Relaxed structures from a DFT study of these cases:
- a 2-atom Mg cluster on bare tetragonal W2N(001), of the β-Mo2N type
- a single Mg adatom on bare tetragonal W2N(001), of the β-Mo2N type
- a 3-atom Mg cluster on bare tetragonal W2N(001), of the β-Mo2N type
- a 4-atom Mg cluster on bare tetragonal W2N(001), of the β-Mo2N type
- a 5-atom Mg cluster on bare tetragonal W2N(001), of the β-Mo2N type
- a 6-atom Mg cluster on bare tetragonal W2N(001), of the β-Mo2N type

They can include metastable forms and reference structures, such as a clean host or a free molecule. Learned potentials proposed many of the starting structures, and made any amorphous part.

A slab (Mg5N32W64), relaxed in r2SCAN+rVV10 with the first 48 atoms held:
101
Lattice="12.1025 0 0 0 12.1025 0 0 0 24.8" pbc="T T F"
W 3.026 0 2
W 9.077 0 2
W 0 3.026 2
W 6.051 3.026 2
W 3.026 6.051 2
W 9.077 6.051 2
W 0 9.077 2
W 6.051 9.077 2
N 4.538 1.513 2.143
N 10.59 1.513 2.143
N 1.513 4.538 2.143
N 7.564 4.538 2.143
N 4.538 7.564 2.143
N 10.59 7.564 2.143
N 1.513 10.59 2.143
N 7.564 10.59 2.143
W 0 0 2.286
W 6.051 0 2.286
W 3.026 3.026 2.286
W 9.077 3.026 2.286
W 0 6.051 2.286
W 6.051 6.051 2.286
W 3.026 9.077 2.286
W 9.077 9.077 2.286
W 1.513 1.513 3.96
W 7.564 1.513 3.96
W 4.538 4.538 3.96
W 10.59 4.538 3.96
W 1.513 7.564 3.96
W 7.564 7.564 3.96
W 4.538 10.59 3.96
W 10.59 10.59 3.96
N 3.026 0 4.103
N 9.077 0 4.103
N 0 3.026 4.103
N 6.051 3.026 4.103
N 3.026 6.051 4.103
N 9.077 6.051 4.103
N 0 9.077 4.103
N 6.051 9.077 4.103
W 4.538 1.513 4.246
W 10.59 1.513 4.246
W 1.513 4.538 4.246
W 7.564 4.538 4.246
W 4.538 7.564 4.246
W 10.59 7.564 4.246
W 1.513 10.59 4.246
W 7.564 10.59 4.246
W 9.077 3.025 5.972
W -0.001 12.099 5.968
W 6.069 0 6.111
N 1.495 1.497 6.082
N 7.579 1.52 6.067
W 3.004 3.013 6.136
N 4.525 4.533 6.068
N 10.58 4.521 6.084
W 6.044 6.05 6.119
N 1.51 7.56 6.068
N 7.575 7.571 6.07
W 3.057 9.075 6.109
N 4.543 10.596 6.071
N 10.605 10.607 6.081
W 12.088 6.029 6.155
W 9.098 9.104 6.155
W 3.048 0.033 6.346
W 6.045 3.018 6.328
W 3.042 6.074 6.334
W 9.093 6.066 6.332
W 6.039 9.052 6.331
W 12.078 9.055 6.332
W 0.05 3.08 6.357
W 9.025 12.056 6.356
W 4.512 1.471 8.027
W 10.594 1.511 8.002
N 9.068 3.059 8.011
W 1.504 4.542 8.039
W 7.564 4.535 7.972
W 4.542 7.56 7.975
W 10.591 7.564 7.976
W 1.523 10.596 7.997
W 7.558 10.6 8.037
N 0.016 12.069 8.013
W 7.489 1.461 8.127
W 4.591 4.569 8.06
W 10.684 4.628 8.143
W 7.538 7.533 8.061
W 1.509 7.593 8.06
W 10.461 10.488 8.139
W 4.494 10.595 8.106
W 1.609 1.633 8.152
N 3.111 3.122 8.312
N 3.052 9.018 8.307
N 6.026 12.061 8.269
N 0.036 6.141 8.377
N 6.05 6.068 8.367
N 9.02 8.973 8.376
Mg 9.073 0.054 10.04
Mg 3.024 0.004 10.057
Mg 12.061 2.981 10.053
Mg 8.957 3.163 10.134
Mg 0.001 11.931 10.123

A slab (Mg5N32W64), relaxed in RPBE with the first 48 atoms held:
101
Lattice="12.1025 0 0 0 12.1025 0 0 0 24.8" pbc="T T F"
W 3.026 0 2
W 9.077 0 2
W 0 3.026 2
W 6.051 3.026 2
W 3.026 6.051 2
W 9.077 6.051 2
W 0 9.077 2
W 6.051 9.077 2
N 4.538 1.513 2.143
N 10.59 1.513 2.143
N 1.513 4.538 2.143
N 7.564 4.538 2.143
N 4.538 7.564 2.143
N 10.59 7.564 2.143
N 1.513 10.59 2.143
N 7.564 10.59 2.143
W 0 0 2.286
W 6.051 0 2.286
W 3.026 3.026 2.286
W 9.077 3.026 2.286
W 0 6.051 2.286
W 6.051 6.051 2.286
W 3.026 9.077 2.286
W 9.077 9.077 2.286
W 1.513 1.513 3.96
W 7.564 1.513 3.96
W 4.538 4.538 3.96
W 10.59 4.538 3.96
W 1.513 7.564 3.96
W 7.564 7.564 3.96
W 4.538 10.59 3.96
W 10.59 10.59 3.96
N 3.026 0 4.103
N 9.077 0 4.103
N 0 3.026 4.103
N 6.051 3.026 4.103
N 3.026 6.051 4.103
N 9.077 6.051 4.103
N 0 9.077 4.103
N 6.051 9.077 4.103
W 4.538 1.513 4.246
W 10.59 1.513 4.246
W 1.513 4.538 4.246
W 7.564 4.538 4.246
W 4.538 7.564 4.246
W 10.59 7.564 4.246
W 1.513 10.59 4.246
W 7.564 10.59 4.246
N 1.505 1.504 6.13
N 7.57 1.513 6.113
W 9.077 3.024 6.077
N 4.528 4.534 6.125
N 10.586 4.527 6.133
N 1.51 7.561 6.127
N 7.574 7.57 6.127
N 4.541 10.595 6.128
N 10.597 10.598 6.127
W 0.002 12.099 6.081
W 3.003 3.012 6.216
W 6.049 6.05 6.188
W 12.09 6.029 6.227
W 3.051 9.081 6.191
W 9.096 9.102 6.226
W 6.066 12.1 6.192
W 3.042 0.023 6.417
W 6.049 3.022 6.393
W 0.033 3.061 6.42
W 3.037 6.068 6.4
W 9.09 6.062 6.4
W 6.045 9.06 6.4
W 12.09 9.065 6.401
W 9.041 12.072 6.419
W 4.516 1.48 8.125
W 10.593 1.511 8.113
W 1.5 4.539 8.138
W 7.555 4.543 8.085
W 4.544 7.557 8.082
W 10.592 7.565 8.081
W 1.528 10.584 8.11
W 7.568 10.599 8.134
W 7.516 1.472 8.216
W 1.579 1.61 8.243
N 9.067 3.06 8.155
W 4.58 4.565 8.15
W 10.67 4.604 8.236
W 7.543 7.54 8.153
W 1.513 7.587 8.153
W 10.485 10.518 8.231
W 4.504 10.595 8.201
N 0.017 12.07 8.163
N 3.095 3.105 8.437
N 6.036 12.072 8.39
N 0.027 6.13 8.495
N 6.046 6.07 8.5
N 3.053 9.018 8.452
N 9.037 8.988 8.493
Mg 3.038 0.005 10.223
Mg 9.068 0.053 10.22
Mg 12.057 2.975 10.234
Mg 8.923 3.192 10.339
Mg 0.006 11.873 10.341

A slab (Mg5N32W64, net moment 0.2 μB), relaxed in r2SCAN+rVV10 with the first 48 atoms held:
101
Lattice="12.1025 0 0 0 12.1025 0 0 0 24.8" pbc="T T F"
W 3.026 0 2
W 9.077 0 2
W 0 3.026 2
W 6.051 3.026 2
W 3.026 6.051 2
W 9.077 6.051 2
W 0 9.077 2
W 6.051 9.077 2
N 4.538 1.513 2.143
N 10.59 1.513 2.143
N 1.513 4.538 2.143
N 7.564 4.538 2.143
N 4.538 7.564 2.143
N 10.59 7.564 2.143
N 1.513 10.59 2.143
N 7.564 10.59 2.143
W 0 0 2.286
W 6.051 0 2.286
W 3.026 3.026 2.286
W 9.077 3.026 2.286
W 0 6.051 2.286
W 6.051 6.051 2.286
W 3.026 9.077 2.286
W 9.077 9.077 2.286
W 1.513 1.513 3.96
W 7.564 1.513 3.96
W 4.538 4.538 3.96
W 10.59 4.538 3.96
W 1.513 7.564 3.96
W 7.564 7.564 3.96
W 4.538 10.59 3.96
W 10.59 10.59 3.96
N 3.026 0 4.103
N 9.077 0 4.103
N 0 3.026 4.103
N 6.051 3.026 4.103
N 3.026 6.051 4.103
N 9.077 6.051 4.103
N 0 9.077 4.103
N 6.051 9.077 4.103
W 4.538 1.513 4.246
W 10.59 1.513 4.246
W 1.513 4.538 4.246
W 7.564 4.538 4.246
W 4.538 7.564 4.246
W 10.59 7.564 4.246
W 1.513 10.59 4.246
W 7.564 10.59 4.246
W 9.075 3.028 5.97
W 0.003 12.1 5.97
N 1.498 1.502 6.079
N 7.579 1.524 6.079
N 4.53 4.533 6.074
N 10.579 4.524 6.079
W 6.047 6.055 6.124
N 1.507 7.555 6.073
N 7.57 7.573 6.073
W 3.03 9.073 6.124
N 4.548 10.595 6.074
N 10.601 10.604 6.079
W 6.071 0.017 6.154
W 3.006 3.009 6.154
W 12.086 6.031 6.154
W 9.093 9.097 6.154
W 3.042 0.019 6.336
W 6.035 3.006 6.336
W 3.039 6.064 6.341
W 9.096 6.067 6.336
W 6.038 9.064 6.341
W 12.084 9.06 6.336
W 0.053 3.079 6.356
W 9.024 12.05 6.356
W 4.538 1.513 7.982
W 10.59 1.513 7.971
N 9.055 3.047 8.012
W 1.503 4.529 8.042
W 7.568 4.534 7.974
W 4.538 7.564 7.976
W 10.59 7.564 7.981
W 1.509 10.594 7.974
W 7.574 10.6 8.042
N 0.021 12.081 8.012
W 7.486 1.424 8.138
W 1.591 1.601 8.138
W 4.58 4.558 8.068
W 10.678 4.616 8.138
W 7.545 7.522 8.068
W 1.532 7.606 8.068
W 10.501 10.511 8.137
W 4.496 10.57 8.068
N 3.109 3.069 8.367
N 0.043 6.135 8.367
N 6.034 6.068 8.363
N 9.033 8.993 8.367
N 3.043 9.06 8.363
N 5.967 12.059 8.367
Mg 9.124 0.047 10.099
Mg 12.056 2.979 10.099
Mg 8.976 3.126 10.165
Mg 0.101 12.002 10.165
Mg 10.591 1.512 12.367

A slab (Mg5N32W64), relaxed in RPBE with the first 48 atoms held:
101
Lattice="12.1025 0 0 0 12.1025 0 0 0 24.8" pbc="T T F"
W 3.026 0 2
W 9.077 0 2
W 0 3.026 2
W 6.051 3.026 2
W 3.026 6.051 2
W 9.077 6.051 2
W 0 9.077 2
W 6.051 9.077 2
N 4.538 1.513 2.143
N 10.59 1.513 2.143
N 1.513 4.538 2.143
N 7.564 4.538 2.143
N 4.538 7.564 2.143
N 10.59 7.564 2.143
N 1.513 10.59 2.143
N 7.564 10.59 2.143
W 0 0 2.286
W 6.051 0 2.286
W 3.026 3.026 2.286
W 9.077 3.026 2.286
W 0 6.051 2.286
W 6.051 6.051 2.286
W 3.026 9.077 2.286
W 9.077 9.077 2.286
W 1.513 1.513 3.96
W 7.564 1.513 3.96
W 4.538 4.538 3.96
W 10.59 4.538 3.96
W 1.513 7.564 3.96
W 7.564 7.564 3.96
W 4.538 10.59 3.96
W 10.59 10.59 3.96
N 3.026 0 4.103
N 9.077 0 4.103
N 0 3.026 4.103
N 6.051 3.026 4.103
N 3.026 6.051 4.103
N 9.077 6.051 4.103
N 0 9.077 4.103
N 6.051 9.077 4.103
W 4.538 1.513 4.246
W 10.59 1.513 4.246
W 1.513 4.538 4.246
W 7.564 4.538 4.246
W 4.538 7.564 4.246
W 10.59 7.564 4.246
W 1.513 10.59 4.246
W 7.564 10.59 4.246
N 1.506 1.508 6.129
N 7.571 1.518 6.129
W 9.072 3.03 6.071
N 4.532 4.533 6.132
N 10.585 4.531 6.129
N 1.508 7.558 6.132
N 7.569 7.57 6.132
N 4.545 10.595 6.132
N 10.595 10.597 6.129
W 0.005 12.098 6.072
W 6.069 0.017 6.227
W 3.008 3.009 6.227
W 12.086 6.034 6.227
W 6.051 6.052 6.196
W 3.026 9.077 6.196
W 9.094 9.094 6.227
W 3.039 0.014 6.405
W 6.038 3.012 6.405
W 0.039 3.065 6.422
W 3.035 6.06 6.407
W 9.091 6.064 6.405
W 6.042 9.068 6.407
W 12.089 9.064 6.405
W 9.038 12.063 6.422
W 4.538 1.513 8.089
W 10.59 1.513 8.089
N 9.054 3.049 8.147
W 1.501 4.527 8.14
W 7.558 4.545 8.09
W 4.538 7.564 8.082
W 10.59 7.564 8.089
W 1.519 10.583 8.09
W 7.576 10.601 8.14
N 0.023 12.079 8.147
W 7.512 1.443 8.228
W 1.565 1.583 8.228
W 4.569 4.558 8.161
W 10.659 4.591 8.228
W 7.544 7.533 8.161
W 1.532 7.595 8.161
W 10.52 10.538 8.228
W 4.508 10.57 8.161
N 3.095 3.057 8.486
N 0.032 6.121 8.486
N 6.031 6.072 8.5
N 9.045 9.007 8.486
N 3.046 9.056 8.501
N 5.982 12.071 8.487
Mg 9.12 0.043 10.275
Mg 12.059 2.983 10.275
Mg 8.946 3.156 10.362
Mg 0.131 11.972 10.362
Mg 10.589 1.514 12.603

A slab (Mg6N32W64), relaxed in PBEsol with the first 48 atoms held:
102
Lattice="12.1025 0 0 0 12.1025 0 0 0 24.8" pbc="T T F"
W 3.026 0 2
W 9.077 0 2
W 0 3.026 2
W 6.051 3.026 2
W 3.026 6.051 2
W 9.077 6.051 2
W 0 9.077 2
W 6.051 9.077 2
N 4.538 1.513 2.143
N 10.59 1.513 2.143
N 1.513 4.538 2.143
N 7.564 4.538 2.143
N 4.538 7.564 2.143
N 10.59 7.564 2.143
N 1.513 10.59 2.143
N 7.564 10.59 2.143
W 0 0 2.286
W 6.051 0 2.286
W 3.026 3.026 2.286
W 9.077 3.026 2.286
W 0 6.051 2.286
W 6.051 6.051 2.286
W 3.026 9.077 2.286
W 9.077 9.077 2.286
W 1.513 1.513 3.96
W 7.564 1.513 3.96
W 4.538 4.538 3.96
W 10.59 4.538 3.96
W 1.513 7.564 3.96
W 7.564 7.564 3.96
W 4.538 10.59 3.96
W 10.59 10.59 3.96
N 3.026 0 4.103
N 9.077 0 4.103
N 0 3.026 4.103
N 6.051 3.026 4.103
N 3.026 6.051 4.103
N 9.077 6.051 4.103
N 0 9.077 4.103
N 6.051 9.077 4.103
W 4.538 1.513 4.246
W 10.59 1.513 4.246
W 1.513 4.538 4.246
W 7.564 4.538 4.246
W 4.538 7.564 4.246
W 10.59 7.564 4.246
W 1.513 10.59 4.246
W 7.564 10.59 4.246
W 0.002 6.05 5.973
W 9.075 9.079 6.002
N 1.511 1.514 6.061
N 7.574 1.519 6.062
W 3.049 3.002 6.101
W 9.095 3.046 6.141
N 4.537 4.54 6.061
N 10.604 4.552 6.076
W 6.063 6.051 6.116
N 1.499 7.55 6.076
N 7.573 7.566 6.057
W 3.005 9.059 6.141
N 4.533 10.58 6.062
N 10.588 10.581 6.057
W 0 12.091 6.117
W 6.054 12.1 6.111
W 3.045 0.013 6.309
W 9.081 0.001 6.311
W 6.038 3.006 6.309
W 12.071 3.001 6.325
W 9.036 6.016 6.326
W 3.05 6.083 6.325
W 0.035 9.118 6.326
W 6.05 9.073 6.311
W 4.551 1.5 7.968
W 7.534 1.48 8.046
W 10.624 1.527 8.011
W 1.514 4.537 8.005
W 7.548 4.544 8.016
N 0.014 6.038 8.009
W 4.524 7.53 8.011
W 10.596 7.558 7.995
N 9.056 9.098 8.039
W 1.507 10.606 8.016
W 4.571 10.62 8.046
W 7.562 10.592 7.973
W 1.496 1.533 8.084
W 10.456 4.432 8.134
W 4.518 4.555 8.084
W 7.513 7.517 8.105
W 1.619 7.698 8.134
W 10.638 10.642 8.105
N 3.089 2.962 8.244
N 0.024 0.02 8.268
N 6.049 0.002 8.343
N 8.993 2.938 8.313
N 6.032 6.028 8.267
N 3.113 9.16 8.313
Mg 0.04 3.043 10.025
Mg 3.008 6.012 10.026
Mg 9.053 6.08 10.027
Mg 12.074 9.101 10.027
Mg 12.1 6.054 10.12
Mg 8.94 9.214 10.166

A slab (Mg6N32W64), relaxed in PBEsol with the first 48 atoms held:
102
Lattice="12.1025 0 0 0 12.1025 0 0 0 24.8" pbc="T T F"
W 3.026 0 2
W 9.077 0 2
W 0 3.026 2
W 6.051 3.026 2
W 3.026 6.051 2
W 9.077 6.051 2
W 0 9.077 2
W 6.051 9.077 2
N 4.538 1.513 2.143
N 10.59 1.513 2.143
N 1.513 4.538 2.143
N 7.564 4.538 2.143
N 4.538 7.564 2.143
N 10.59 7.564 2.143
N 1.513 10.59 2.143
N 7.564 10.59 2.143
W 0 0 2.286
W 6.051 0 2.286
W 3.026 3.026 2.286
W 9.077 3.026 2.286
W 0 6.051 2.286
W 6.051 6.051 2.286
W 3.026 9.077 2.286
W 9.077 9.077 2.286
W 1.513 1.513 3.96
W 7.564 1.513 3.96
W 4.538 4.538 3.96
W 10.59 4.538 3.96
W 1.513 7.564 3.96
W 7.564 7.564 3.96
W 4.538 10.59 3.96
W 10.59 10.59 3.96
N 3.026 0 4.103
N 9.077 0 4.103
N 0 3.026 4.103
N 6.051 3.026 4.103
N 3.026 6.051 4.103
N 9.077 6.051 4.103
N 0 9.077 4.103
N 6.051 9.077 4.103
W 4.538 1.513 4.246
W 10.59 1.513 4.246
W 1.513 4.538 4.246
W 7.564 4.538 4.246
W 4.538 7.564 4.246
W 10.59 7.564 4.246
W 1.513 10.59 4.246
W 7.564 10.59 4.246
W 0.005 6.054 6
W 9.079 9.082 6
W 6.031 0.001 6.11
N 1.505 1.517 6.064
N 7.566 1.518 6.059
W 3.027 3.005 6.11
W 9.086 3.043 6.134
N 4.543 4.54 6.059
N 10.599 4.55 6.072
W 6.069 6.061 6.134
N 1.507 7.561 6.054
N 7.576 7.573 6.071
W 3.011 9.074 6.116
N 4.542 10.582 6.064
N 10.587 10.584 6.054
W 12.1 12.088 6.116
W 3.042 0.016 6.305
W 9.085 0.004 6.308
W 6.033 3.007 6.315
W 12.079 3.012 6.326
W 9.042 6.016 6.326
W 3.03 6.059 6.308
W 0.031 9.108 6.326
W 6.038 9.053 6.325
W 4.538 1.512 7.972
W 7.556 1.482 8.044
W 10.619 1.529 8.007
W 1.514 4.53 7.99
W 4.508 4.531 8.044
W 7.562 4.537 8.018
N 0.019 6.028 8.038
W 4.555 7.593 8.007
W 10.589 7.563 8.007
N 9.053 9.096 8.038
W 1.515 10.592 8.01
W 7.556 10.591 7.989
W 1.513 1.532 8.084
W 10.486 4.464 8.131
W 7.49 7.46 8.13
W 1.574 7.639 8.104
W 4.558 10.59 8.084
W 10.664 10.651 8.104
N 0.036 0.028 8.265
N 6.027 0.039 8.298
N 3.065 3.001 8.298
N 9.01 2.956 8.298
N 5.982 5.985 8.298
N 3.053 9.113 8.265
Mg 12.098 3.019 10.025
Mg 9.106 6.081 10.043
Mg 0.01 9.087 10.022
Mg 6.045 9.073 10.025
Mg 0.181 6.04 10.16
Mg 9.065 9.258 10.16

A slab (Mg6N32W64), relaxed in PBEsol with the first 48 atoms held:
102
Lattice="12.1025 0 0 0 12.1025 0 0 0 24.8" pbc="T T F"
W 3.026 0 2
W 9.077 0 2
W 0 3.026 2
W 6.051 3.026 2
W 3.026 6.051 2
W 9.077 6.051 2
W 0 9.077 2
W 6.051 9.077 2
N 4.538 1.513 2.143
N 10.59 1.513 2.143
N 1.513 4.538 2.143
N 7.564 4.538 2.143
N 4.538 7.564 2.143
N 10.59 7.564 2.143
N 1.513 10.59 2.143
N 7.564 10.59 2.143
W 0 0 2.286
W 6.051 0 2.286
W 3.026 3.026 2.286
W 9.077 3.026 2.286
W 0 6.051 2.286
W 6.051 6.051 2.286
W 3.026 9.077 2.286
W 9.077 9.077 2.286
W 1.513 1.513 3.96
W 7.564 1.513 3.96
W 4.538 4.538 3.96
W 10.59 4.538 3.96
W 1.513 7.564 3.96
W 7.564 7.564 3.96
W 4.538 10.59 3.96
W 10.59 10.59 3.96
N 3.026 0 4.103
N 9.077 0 4.103
N 0 3.026 4.103
N 6.051 3.026 4.103
N 3.026 6.051 4.103
N 9.077 6.051 4.103
N 0 9.077 4.103
N 6.051 9.077 4.103
W 4.538 1.513 4.246
W 10.59 1.513 4.246
W 1.513 4.538 4.246
W 7.564 4.538 4.246
W 4.538 7.564 4.246
W 10.59 7.564 4.246
W 1.513 10.59 4.246
W 7.564 10.59 4.246
W 9.074 3.03 6
W 0.004 12.095 6.001
N 1.507 1.504 6.067
N 7.57 1.514 6.056
W 3.009 3.017 6.126
N 4.53 4.536 6.063
N 10.587 4.53 6.07
W 6.047 6.049 6.119
W 12.09 6.036 6.147
N 1.512 7.564 6.065
N 7.571 7.566 6.065
W 3.05 9.078 6.116
W 9.096 9.095 6.144
N 4.539 10.594 6.067
N 10.597 10.594 6.065
W 6.063 12.1 6.113
W 3.038 0.023 6.328
W 6.048 3.019 6.313
W 0.038 3.067 6.327
W 3.036 6.067 6.32
W 9.093 6.066 6.318
W 6.045 9.061 6.317
W 12.086 9.063 6.319
W 9.036 12.068 6.326
W 4.514 1.483 8.008
W 10.589 1.512 7.974
N 9.067 3.056 8.039
W 1.504 4.538 8.018
W 7.563 4.539 7.973
W 4.542 7.559 7.973
W 10.59 7.565 7.976
W 1.523 10.592 7.997
W 7.562 10.596 8.016
N 0.011 12.074 8.039
W 7.52 1.475 8.104
W 1.567 1.598 8.125
W 4.581 4.562 8.051
W 10.662 4.595 8.117
W 7.543 7.543 8.053
W 1.512 7.582 8.052
W 10.493 10.53 8.113
W 4.51 10.592 8.091
N 3.084 3.095 8.284
N 0.019 6.118 8.346
N 6.048 6.068 8.341
N 3.05 9.023 8.3
N 9.045 9.002 8.341
N 6.037 12.077 8.259
Mg 3.03 0.011 10.031
Mg 9.062 0.041 10.076
Mg 12.07 2.987 10.089
Mg 8.957 3.159 10.197
Mg 12.091 11.943 10.19
Mg 10.543 1.523 12.348

A slab (Mg6N32W64, net moment 0.1 μB), relaxed in r2SCAN+rVV10 with the first 48 atoms held:
102
Lattice="12.1025 0 0 0 12.1025 0 0 0 24.8" pbc="T T F"
W 3.026 0 2
W 9.077 0 2
W 0 3.026 2
W 6.051 3.026 2
W 3.026 6.051 2
W 9.077 6.051 2
W 0 9.077 2
W 6.051 9.077 2
N 4.538 1.513 2.143
N 10.59 1.513 2.143
N 1.513 4.538 2.143
N 7.564 4.538 2.143
N 4.538 7.564 2.143
N 10.59 7.564 2.143
N 1.513 10.59 2.143
N 7.564 10.59 2.143
W 0 0 2.286
W 6.051 0 2.286
W 3.026 3.026 2.286
W 9.077 3.026 2.286
W 0 6.051 2.286
W 6.051 6.051 2.286
W 3.026 9.077 2.286
W 9.077 9.077 2.286
W 1.513 1.513 3.96
W 7.564 1.513 3.96
W 4.538 4.538 3.96
W 10.59 4.538 3.96
W 1.513 7.564 3.96
W 7.564 7.564 3.96
W 4.538 10.59 3.96
W 10.59 10.59 3.96
N 3.026 0 4.103
N 9.077 0 4.103
N 0 3.026 4.103
N 6.051 3.026 4.103
N 3.026 6.051 4.103
N 9.077 6.051 4.103
N 0 9.077 4.103
N 6.051 9.077 4.103
W 4.538 1.513 4.246
W 10.59 1.513 4.246
W 1.513 4.538 4.246
W 7.564 4.538 4.246
W 4.538 7.564 4.246
W 10.59 7.564 4.246
W 1.513 10.59 4.246
W 7.564 10.59 4.246
W 0.003 6.049 5.944
W 9.074 9.08 5.977
N 1.512 1.514 6.066
N 7.577 1.523 6.066
W 3.053 2.998 6.089
W 9.098 3.048 6.149
N 4.538 4.54 6.066
N 10.612 4.562 6.091
W 6.064 6.053 6.116
N 1.49 7.542 6.091
N 7.578 7.571 6.065
W 3.003 9.056 6.148
N 4.529 10.577 6.066
N 10.583 10.576 6.065
W 6.054 12.1 6.113
W 12.101 12.09 6.116
W 3.051 0.016 6.324
W 9.081 0.002 6.329
W 6.035 3 6.324
W 12.057 2.987 6.346
W 3.064 6.097 6.346
W 6.049 9.073 6.329
W 9.018 5.998 6.351
W 0.053 9.136 6.351
W 4.55 1.502 7.969
W 10.632 1.531 8.031
W 1.51 4.542 8.015
W 7.546 4.546 8.034
N 0.014 6.037 7.99
W 4.52 7.522 8.031
W 10.597 7.557 7.999
N 9.057 9.096 8.018
W 1.506 10.608 8.035
W 7.568 10.586 7.976
W 1.487 1.541 8.1
W 7.525 1.472 8.056
W 4.511 4.564 8.1
W 7.499 7.504 8.124
W 4.579 10.629 8.056
W 10.649 10.655 8.123
N 3.094 2.957 8.234
W 10.432 4.407 8.156
W 1.644 7.721 8.155
N 0.03 0.024 8.285
N 8.972 2.915 8.339
N 6.027 6.021 8.285
N 3.136 9.182 8.339
N 6.051 0 8.373
Mg 9.064 6.089 10.044
Mg 12.065 9.089 10.043
Mg 0.053 3.058 10.053
Mg 2.994 5.998 10.054
Mg 12.099 6.055 10.089
Mg 8.947 9.206 10.145

A slab (Mg6N32W64), relaxed in RPBE with the first 48 atoms held:
102
Lattice="12.1025 0 0 0 12.1025 0 0 0 24.8" pbc="T T F"
W 3.026 0 2
W 9.077 0 2
W 0 3.026 2
W 6.051 3.026 2
W 3.026 6.051 2
W 9.077 6.051 2
W 0 9.077 2
W 6.051 9.077 2
N 4.538 1.513 2.143
N 10.59 1.513 2.143
N 1.513 4.538 2.143
N 7.564 4.538 2.143
N 4.538 7.564 2.143
N 10.59 7.564 2.143
N 1.513 10.59 2.143
N 7.564 10.59 2.143
W 0 0 2.286
W 6.051 0 2.286
W 3.026 3.026 2.286
W 9.077 3.026 2.286
W 0 6.051 2.286
W 6.051 6.051 2.286
W 3.026 9.077 2.286
W 9.077 9.077 2.286
W 1.513 1.513 3.96
W 7.564 1.513 3.96
W 4.538 4.538 3.96
W 10.59 4.538 3.96
W 1.513 7.564 3.96
W 7.564 7.564 3.96
W 4.538 10.59 3.96
W 10.59 10.59 3.96
N 3.026 0 4.103
N 9.077 0 4.103
N 0 3.026 4.103
N 6.051 3.026 4.103
N 3.026 6.051 4.103
N 9.077 6.051 4.103
N 0 9.077 4.103
N 6.051 9.077 4.103
W 4.538 1.513 4.246
W 10.59 1.513 4.246
W 1.513 4.538 4.246
W 7.564 4.538 4.246
W 4.538 7.564 4.246
W 10.59 7.564 4.246
W 1.513 10.59 4.246
W 7.564 10.59 4.246
N 1.511 1.514 6.121
N 7.575 1.521 6.123
N 4.538 4.54 6.121
N 10.604 4.55 6.138
W 0.003 6.049 6.05
N 1.501 7.55 6.138
N 7.571 7.565 6.112
W 9.077 9.076 6.082
N 4.531 10.579 6.123
N 10.589 10.583 6.112
W 3.045 3.006 6.181
W 9.096 3.048 6.225
W 6.062 6.049 6.195
W 3.003 9.058 6.225
W 0.002 12.092 6.195
W 6.055 12.099 6.181
W 3.044 0.011 6.392
W 9.081 -0.001 6.394
W 6.04 3.008 6.392
W 12.073 2.999 6.414
W 9.037 6.016 6.412
W 3.052 6.081 6.414
W 0.036 9.118 6.412
W 6.052 9.073 6.394
W 4.554 1.497 8.075
W 7.533 1.479 8.146
W 10.625 1.53 8.126
W 1.515 4.536 8.123
W 7.554 4.547 8.131
N 0.015 6.036 8.134
W 4.521 7.529 8.126
W 10.597 7.556 8.108
W 1.504 10.6 8.131
W 4.573 10.621 8.146
W 7.559 10.595 8.086
W 1.49 1.539 8.194
W 10.46 4.438 8.248
W 4.513 4.561 8.194
W 7.524 7.514 8.212
W 1.613 7.694 8.249
N 9.056 9.097 8.163
W 10.64 10.63 8.212
N 0.022 0.018 8.4
N 3.093 2.958 8.384
N 6.034 6.029 8.401
N 6.049 0.002 8.505
N 8.991 2.933 8.459
N 3.119 9.163 8.459
Mg 0.053 3.036 10.221
Mg 3.015 5.998 10.221
Mg 9.05 6.087 10.222
Mg 12.066 9.104 10.223
Mg 12.101 6.053 10.307
Mg 8.918 9.234 10.348
